DFT results

Q: What does transition-state theory on r²SCAN+rVV10 give for the reaction Cl* + HfCp(NMe2)3 → NMe2* + Hf(C5H5)Cl(NMe2)2 (HfCp(NMe2)3 = (cyclopentadienyl)tris(dimethylamido)hafnium) on chlorinated (-111) surface of monoclinic HfO2 with terminal and bridging Cl coverages of 2.3 and 6.9 nm⁻², respectively (lateral cell area 1.31 nm², under 10 Pa of gas) (remark: this method missed its lab check on sticking probabilities; includes the strain of a crowded layer)?
A: The lg(r_net / s⁻¹) per site, competing pathways excluded, T = 150 °C is -19.4, the lg(r_net / s⁻¹) per site, competing pathways excluded, T = 250 °C is -16.5, the lg(r_net / s⁻¹) per site, competing pathways excluded, T = 350 °C is -14.5 and the lg(r_net / s⁻¹) per site, competing pathways excluded, T = 450 °C is -13.0.